{"formula": "Zr5Ge3N", "sg": "P63/mcm", "case": "(10-10) surface, ending in Ge over Zr", "xc": "r2SCAN", "mean tensile surface stress (τ11 + τ22)/2 [N/m]": 3.1}